Calculated properties

| Crystal | Space group | Method | Result |
|---|---|---|---|
| hexagonal K6InO4 | P63mc | DFT (r2SCAN) | L* value 22; CIELAB a* (+ red, − green) -8; CIELAB yellow-blue coordinate b* -4; chroma (C*ab) 8 |
| hexagonal Ta2MnAl3 | P63/mmc | DFT (r2SCAN) | Mn NQCC (absolute value) 11.3 MHz; highest nuclear quadrupole resonance frequency of manganese 3.30 MHz; aluminum electric field gradient (Vzz) -1.29 ×10²¹ V/m²; quadrupole asymmetry parameter for aluminum 0.57; Al NQCC (absolute value) 4.59 MHz; highest nuclear quadrupole resonance frequency of aluminum 1.30 MHz |
| monoclinic RbPaTe2Cl | P21/m | r²SCAN+rVV10 | electron effective mass along b 8.3 mₑ; conduction-band effective mass at 5° from the normal to the (001) plane 44 mₑ |
| tetragonal Ta4Nb5Mo | P4/mmm | DFT (r2SCAN) | Im ε_inter at ħω = 3 eV 19; Im ε_inter at ħω = 5 eV 23 |
| PtAuAl4 | P4/mmm | DFT (r2SCAN) | ρ × λ (worst axis) 10.0 ×10⁻¹⁶ Ω m² |
| tetragonal SrPt2InSi | P4/nmm | DFT (r2SCAN) | density of states at the Fermi level with spin-orbit coupling 0.50 per eV per atom |
| monoclinic K2Ba3Cu2Sb2S10 | C2/m | r²SCAN+SOC | energy separation of the spin-split valence bands 0.00 meV; spin-splitting parameter α of the valence band 0.00 eV Å; spin splitting ΔCB 0.00 meV; CB spin-splitting coefficient α 0.00 eV Å |
| BaCuSb3 | Cmcm | r²SCAN+rVV10 | L* value 79; CIELAB a* (+ red, − green) 1; CIELAB yellow-blue coordinate b* 3; chroma (C*ab) 3 |
| orthorhombic Tm3Os | Pnma | DFT (r2SCAN) | Tm-5d N(EF) per eV per Tm atom 0.60; Os-5d N(EF) per eV per Os atom 0.23 |
| orthorhombic PdCu6Ge2 | Immm | DFT (r2SCAN) | spectral width of the hyperbolic regime 0.00 eV; average interband contribution to Im(ε) in the 800–2500 nm range 49 |
| FeSiP3O11 | R-3c | r²SCAN+U shifted to the HSE06 gap | refractive index in the long-wavelength limit 1.64; high-frequency dielectric constant ε∞ 2.69; optical constant n at 589 nm 1.66; long-wavelength refractive-index anisotropy 0.003; 589 nm birefringence 0.004; constringence 39 |
| monoclinic sulfur trioxide | P21/c | r²SCAN+rVV10 shifted to the HSE06 gap | principal refractive index at 589 nm (axis close to the bc-plane normal) 1.65; refractive index along the b axis at 589 nm 1.67; n (λ = 589 nm, E at 6° to c) 1.67 |